Computed values

With Stillinger-Weber (force field), we obtain for the (10-10) surface of hexagonal cadmium sulfide (thickness t = 14.3 Å) a γ_surf of 0.80 J/m^2.
Calculations on Ca4SbAsSe (space group P3m1) with PBEsol (remark: doubtful) yield a hole effective mass mh* harmonically averaged over directions of 4.211 mₑ.
With PBE, we obtain for an Au dopant on a Co site (site 3 of 5) in RhCo2 (space group P-6m2) (4.17% Au doping) a density of states within about 0.4 eV of the Fermi energy of 1.123 states/eV per atom, a near-EF spin polarization of -32.67 %, a total spin moment per cell of 48.24 μ_B and a largest atomic spin magnetic moment of 1.959 μ_B.
Calculations on a sheet of BiSbSeTe2 (space group R3m) (1 ML) with revPBE+D3(BJ) yield an energy of cleavage of 0.68 J/m^2.
Calculations on the (11-20) surface of SrPbCl4 (space group R-3m) (thickness t = 5.0 Å) with PBE0@PBE yield an electron affinity χ of 2.28 eV.
With HSE06, we obtain for InAlO3 (space group R32) a theoretical largest energy gap near the Fermi level of 4.217 eV and a theoretical HOMO-LUMO energy gap ΔEHL of 4.217 eV.
Calculations on the (100) surface of In3GaTe2Se2 (space group C2) (thickness t = 4.1 Å) with HSE06 yield an electron affinity χ of 3.64 eV.
Calculations on Ni2O3 (space group R-3c) with PBE yield a theoretical band-gap energy of 0.00 eV.
With r2SCAN+D3(BJ), we obtain for As substituting for S (next to 1 Mo and 2 W) in WMo2VS8 (space group Pmm2) (6.25% As) (remark: doubtful) a density of states within about 0.4 eV of the Fermi energy of 0.355 states/eV per atom.
With PBEsol, we obtain for the (11-20) surface of CoFe (space group P-6m2) (thickness t = 7.3 Å) a magnetic moment of 2.24 μ_B/atom.
Calculations on the (100) surface of o-hafnium oxide (space group Pca21) (thickness t = 5.2 Å) with r2SCAN yield an electron affinity χ of 3.12 eV. Experimentally, HfO2 (phase not stated) has an electron affinity of 2.5 eV.
With PBEsol, we obtain for Y2TaNbO8 (space group C222) (remark: doubtful: the cell and its end members may not have kept one structure) an alloy formation enthalpy from the I-4m2 parent compounds YNbO4 and YTaO4 of 0.338 meV atom⁻¹.